Simulation summary

Calculations on the reaction Al* + F* + H2O(g) → Al(OH)* + HF(g) at a top Al atom (originally bonded to 3 O and 3 F) on fluorinated α-Al2O3(0001), with 15.3 F per nm² (1.37 nm² cell) with RPBE//r2SCAN+rVV10 (remark: not checked against measurements) yield a ligand-uptake reaction energy of 0.41 eV.
Calculations on the reaction Al* + pyridine(g) → Al(py)* (py = pyridine) at the added Al atom (originally bonded to 5 F) on defective α-AlF₃(011̄2) surface with one AlF₃ added as an ad-unit (1.92 nm² cell) with RPBE//r2SCAN+rVV10 (remark: not checked against measurements; a state may be metastable) yield a ligand-uptake reaction energy of -0.27 eV.